DFT results

compound, space group, case, functional, remark, result
cubic SrTiO3, -, +1.5% equibiaxial strain in (001), rigid-ion Morse (force field), -, E_strain 4.144 meV atom⁻¹; average in-plane stress (tensile positive) 3.580 GPa
anatase TiO2, I41/amd, +2.4% equibiaxial strain in (001), Buckingham (force field), -, E_strain 16.45 meV atom⁻¹; average in-plane stress (tensile positive) 9.341 GPa
2H-WSe2, P63/mmc, +2.4% equibiaxial strain in (0001), PBE+D3(BJ), -, E_strain 15.61 meV atom⁻¹; average in-plane stress (tensile positive) 5.112 GPa
Cd2STe, P-4m2, +1% equibiaxial strain in (110), LDA, -, E_strain 0.703 meV atom⁻¹; average in-plane stress (tensile positive) 0.403 GPa
BiNbTe4, Imma, -0.5% biaxial strain in the (010) plane, PBEsol, -, E_strain 0.222 meV atom⁻¹; average in-plane stress (tensile positive) -0.204 GPa
magnesium zinc oxide (MgZnO2), P-4m2, +1.8% shear deformation between [110] and [001], PBEsol, -, E_strain 0.803 meV atom⁻¹; shear component of the stress tensor 1.271 GPa
NaMnO2, P-1, -3.6% biaxial strain in the (001) plane, PET-OMat-S (machine-learned potential), -, E_strain 24.73 meV atom⁻¹; average in-plane stress (tensile positive) -10.39 GPa
trigonal Se, -, +2% uniaxial strain parallel to [11-20], LDA, doubtful: it relaxed to a cell whose proportions differ from the given one's by over 8%, E_strain 0.677 meV atom⁻¹; uniaxial tensile stress (negative in compression) 0.587 GPa
scandium indium aluminum nitride (ScInAlN3), C2/m, -1.2% equibiaxial strain in (100), SevenNet-l3i5 (machine-learned potential), -, E_strain 3.091 meV atom⁻¹; average in-plane stress (tensile positive) -3.749 GPa
Au4Ag5Sn3 intermetallic, P3m1, "+2.4% equibiaxial strain in (0001), other strain components zero", PBEsol, doubtful, E_strain 14.48 meV atom⁻¹
hexagonal K3Sb, -, +2% equibiaxial strain in (0001), PBEsol, -, E_strain 3.369 meV atom⁻¹; average in-plane stress (tensile positive) 0.634 GPa
W2MoO9, Cmmm, +1.2% uniaxial strain along [010], PET-OMAD-S (machine-learned potential), -, E_strain 2.218 meV atom⁻¹; uniaxial tensile stress (negative in compression) 3.971 GPa
magnesium cadmium zinc selenide (Mg2CdZnSe4), Pm, +2% uniaxial strain parallel to [100], PET-MAD-S 1.6 (machine-learned potential), -, E_strain 2.184 meV atom⁻¹; uniaxial tensile stress (negative in compression) 1.363 GPa
ZrTiSe4, -, "sheet, +1.6% biaxial strain in its plane", LDA, doubtful: it includes the strain energy of another functional's geometry, E_strain 20.03 meV atom⁻¹
indium sulfide (In2S3), R-3c, +1.6% equibiaxial strain in (0001), MACE-MPA-0 (machine-learned potential), -, E_strain 4.932 meV atom⁻¹; average in-plane stress (tensile positive) 2.134 GPa
GeSnS3Se, P3m1, "-4.5% equibiaxial strain in (0001), other strain components zero", r²SCAN+rVV10, -, E_strain 55.62 meV atom⁻¹; average in-plane stress (tensile positive) -9.825 GPa
SrGa2As2, P21/c, -1% biaxial strain in the (001) plane, MACE-MPA-0 (machine-learned potential), -, E_strain 0.902 meV atom⁻¹; average in-plane stress (tensile positive) -0.578 GPa
Pt2CuAl6 intermetallic, I4/mmm, -0.75% equibiaxial strain in (001), EAM (force field), -, E_strain 0.361 meV atom⁻¹; average in-plane stress (tensile positive) -0.408 GPa
high-temperature clinoenstatite (MgSiO3), C2/c, "under uniaxial strain of +2% in the [001] direction, other dimensions fixed", rigid-ion Morse (force field), -, E_strain 3.315 meV atom⁻¹; uniaxial tensile stress (negative in compression) 4.760 GPa
K3B2Nb3O12, P31m, "+2.4% equibiaxial strain in (0001), other strain components zero", SevenNet-l3i5 (machine-learned potential), -, E_strain 17.39 meV atom⁻¹; average in-plane stress (tensile positive) 7.982 GPa
yttrium scandium indium nitride (YSc2In2N5), R3m, -3% equibiaxial strain in (0001), PET-MAD-S 1.6 (machine-learned potential), -, E_strain 30.98 meV atom⁻¹; average in-plane stress (tensile positive) -14.03 GPa
lithium gallium aluminum oxide (Li2GaAlO4), C2/m, "+3% equibiaxial strain in (001), other strain components zero", r2SCAN, -, E_strain 14.95 meV atom⁻¹; average in-plane stress (tensile positive) 9.071 GPa
NaSi2N3, Cmc21, +2.25% shear deformation between [100] and [001], PBE+D3(BJ), -, E_strain 1.488 meV atom⁻¹; shear component of the stress tensor 2.000 GPa
lanthanum neodymium hydride (LaNdH6), R-3m, "+1.5% equibiaxial strain in (0001), other strain components zero", PET-OMat-S (machine-learned potential), -, E_strain 2.999 meV atom⁻¹; average in-plane stress (tensile positive) 2.976 GPa